Simulation summary

Within DFT-r2SCAN, Mg₂Rh₄GaSi (P4/mmm) is found to have a plasma frequency of 4.74 eV, a rms Fermi velocity of 7.92 ×10⁵ m/s, a resistivity times mean free path of 19.4 ×10⁻¹⁶ Ω m², a lowest plasma frequency of 4.64 eV, a highest plasma frequency of 4.79 eV and a resistivity times mean free path along best axis of 19.0 ×10⁻¹⁶ Ω m². Within r2SCAN + SOC, Cs₃AuCl₂ (Immm) is found to have a valence spin splitting of 0.00 meV, a valence spin splitting coefficient α of 0.00 eV Å, a conduction spin splitting of 0.00 meV and a conduction spin splitting coefficient α of 0.00 eV Å. Within r2SCAN+U, BiMn₂O₆ (P3̄1m) is found to have a log moment slope with log volume of 0.39 and a hydrostatic bulk modulus of 173 GPa. Within DFT-r2SCAN, Sr2Cu3Ga (Fmmm) is found to have a reflectance (450 nm) of 55 %, a reflectance (550 nm) of 63 %, a reflectance (633 nm) of 65 % and a reflectance (650 nm) of 66 %. TiTa₂Nb (F4̄3m) was studied in DFT-r2SCAN, where its interband ε2 (0.5 eV) equals 53, its interband ε2 (0.75 eV) equals 41, its interband ε2 (1 eV) equals 23, its interband ε2 (1.25 eV) equals 17, its interband ε2 (1.5 eV) equals 12 and its interband ε2 (2 eV) equals 11. Within DFT-HSE06, C₆H₄CuN₂O₁₀ (C2/c) is found to have a calculated band gap of 2.97 eV. Na₂Pd(SeO₃)₂ (C2/m) was studied in DFT-r2SCAN, where its distance to the next valence band equals 0.12 eV. Within DFT-r2SCAN, Pt₇InP₂ (I4/mmm) is found to have a plasma frequency of 4.21 eV, a rms Fermi velocity of 6.70 ×10⁵ m/s, a resistivity times mean free path of 21.1 ×10⁻¹⁶ Ω m², a lowest plasma frequency of 4.10 eV, a highest plasma frequency of 4.26 eV and a resistivity times mean free path along best axis of 20.7 ×10⁻¹⁶ Ω m².